PBEsol predicts that Nb_6 on ML 1T-PtSe2 (lowest form found, unreacted with the surface) (remark: the same calculation in r2SCAN+rVV10 missed its lab check; a much lower form may have been missed; a larger cell may hold a lower, longer shape; rests on an intact structure that is metastable against reacting with the surface; the program warned about an electronic state; the flat form isn't level) has a cohesive energy per atom of the adsorbed cluster, including its bonding to the surface, vs. free atoms (positive = bound) of 5.68 eV.
HSE06 ΔSCF on r2SCAN+rVV10 geometries predicts that a C atom (bonded to 3 H and Si; one of 3 alike) of intact adsorbed SiMe3Cl on bare α-Al2O3(1-102) (coverage 0.82 per nm²) (remark: not checked against measurements; at best metastable, as a reacted form is lower) has a C 1s core-electron binding energy shift (ΔCEBE) from the C site with 3 H and one Si as bonded neighbours in an isolated SiMe3Cl molecule of -0.35 eV.
HSE06-D3(BJ)//r2SCAN+rVV10 with a ωB97M-V cluster correction predicts that the etch step (*O)SiF3 + HF(g) + HF(g) → *OH + HF(g) + SiF4(g) (HF breaking the last Si-O back bond, with a second HF as the proton's relay; once the site has reacted with 2 HF) on α-cristobalite SiO2(101) surface with 4.9 NH2 groups per nm² (1.63 nm² cell) (remark: not checked against measurements; a better way to the gas may need less; the surface is metastable, as it has a lower form) has an E_des (both gaseous products together) of 1.06 eV.
LAK on r2SCAN geometries gives an O atom (bonded to 1 In, 2 Ga and 1 Zn; 2.67 Å from the defect) at an O vacancy (charge 0; the missing O was bonded to 1 In, 1 Ga and 2 Zn; nearest metals Ga at 1.5 Å, Zn at 1.7 Å, Zn at 2.1 Å, In at 2.4 Å and Zn at 3.4 Å) in amorphous 4:2:3 indium-gallium-zinc oxide (remark: such values missed their lab check; a learned potential made the glass; the sign means little, as η is near 1) a ¹⁷O quadrupole coupling C_Q (eQV_zz/h) of 3.76 MHz.
ωB97X-D3(BJ) gives the product complex of the gas-phase silylation Cu(dmap)2 + SiHCl3 → Cu(SiCl3)(dmap) + Hdmap (doublet; Hdmap: 1-dimethylamino-2-propanol, dmap: 1-dimethylamino-2-propoxide) an entropy change from the isolated reactants at 298 K and 1 bar of -172.7 J/(mol K), an overall charge on the first reactant's atoms by Hirshfeld (stockholder) partitioning of 0.24 e and a fragment spin population of reactant 1 of 0.84.
r2SCAN predicts that a freestanding 2.95-nm-thick (001)-oriented thin film of niobium monoarsenide (NbAs) (space group I41md, No. 109) (20 atomic layers, unlike faces with the top one Nb-terminated, with 8.3 O atoms/nm² adsorbed in an ordered layer on the top face) (remark: not checked against measurements; for the clean film: magnetic here, unlike the bulk, perhaps spuriously) has an adsorption energy per O atom relative to ½ O2 (negative = bound, no ZPE) of -4.06 eV.
rev-vdW-DF2 gives CH2CHNH2(ads) on Ni2Al3(10-11) with Al termination a ΔZPE of adsorption of 0.05 eV, a net adsorbate charge (Bader partitioning of the electron density) of -1.46 e, a Δφ on adsorption at 1.21 nm² per adsorbate of -0.38 eV and a highest adsorbate normal-mode frequency (harmonic approximation) of 3366 cm^-1.
rev-vdW-DF2 gives the reaction 1/2 [RuF5]2(g) + 6 Al(CH3)3(g) → RuAl(s) + 5 Al(CH3)2F(g) + 8 CH3(g) (remark: this method missed its lab check, putting depositions too far uphill) an E_elec(products) − E_elec(reactants) of 2.41 eV, a free energy change of the reaction at 200 °C, 1 bar of each gas of -2.68 eV, a free energy change of the reaction at 300 °C, 1 bar of each gas of -3.60 eV and a free energy change of the reaction at 400 °C, 1 bar of each gas of -4.51 eV.
r2SCAN+rVV10 predicts that the etch step (*N)2SiF2 + SF4(g) → (*N)SiF3 + *N(SF3) (SF4 breaking the Si-N back bond; once the site has reacted with 1 HF; the site also has a dative bond to *NH2) on β-Si3N4(0001) with 6.0 NH2 and 6.0 NH per nm² (1.50 nm² cell) has a zero-point energy correction to the adsorption energy prior to reaction of 0.01 eV and a ZPE(product) − ZPE(separated reactants) of 0.03 eV.
r2SCAN+rVV10 with HSE06 band edges + a polaron self-interaction correction gives zirconium on the aluminum site (Zr_Al) in Al4Sb3As (space group P-43m, No. 215) (an ordered alloy) (remark: this method missed its lab check on levels) a zero-phonon energy for hole capture at a centre of charge 0 of 0.97 eV, a relaxation energy for hole capture in charge state 0 of 0.08 eV and a FWHM at 300 K of the luminescence from hole capture by a centre of charge 0 of 0.15 eV.
r2SCAN on r2SCAN+rVV10 geometries predicts that reacted HCOOH (split into OH (on Zn) and CHO (on O and Zn)) on hydroxylated wz-ZnO(0001) (5.6 μ-OH nm⁻²) (coverage 0.92 per nm²) (remark: the slab has an unscreened polarization field; other products may be lower) has a ΔE_vac relative to the adsorbate-free surface of 0.61 eV.
DD-RSH-CAM predicts that Bi on Ga's site in GaAl3P4 (space group P-43m) (an ordered alloy) (remark: spin-orbit coupling matters here, and is left out) has a double donor level (2+/1+) above Ev of 0.81 eV, a double donor level (2+/1+) below Ec of 1.65 eV, a donor level (1+/0) above Ev of 1.34 eV and a donor level (1+/0) below Ec of 1.12 eV.